Simulation summary

[DFT-r2SCAN] a regular Hf atom (as a self-trapping site) near the interface of HfO2/SiO2 on Si0.75Ge0.25(001) strained to Si, 2.8 Å into the amorphous HfO2 from interface 3, the second interface of SiO2 with HfO2, at a site bonded to 5 O (remark: one site in one model; shallow levels aren't counted): stable charge across the gap of Si0.75Ge0.25 = 0.00 e